Computed values

Calculations on C_N (site 6 of 6) in In5AlN6 (space group P3m1) (1 in 18) with PBEsol yield a unit-cell parameter a of 3.461 Å, a lattice constant c of 17.00 Å, an average of the 4 shortest interatomic distances from the doping site of 2.148 Å and a change in average atomic volume of 0.373 %.
Calculations on an atomically thin sheet of monoclinic indium monoselenide (2 layers) with PBE+D3(BJ) yield an ionization potential of 5.5 eV.
Calculations on ordered Mg0.5Hg0.5I2 (space group P21/m) with PBE+D3(BJ) yield a lowest zone-center optical phonon frequency (negative if imaginary) of 15.42 cm⁻¹.
With HSE06, we obtain for the (11-20) surface of Mg3ZnO4 (space group R-3m) (4.5 Å film) a theoretical smallest direct gap of 2.090 eV.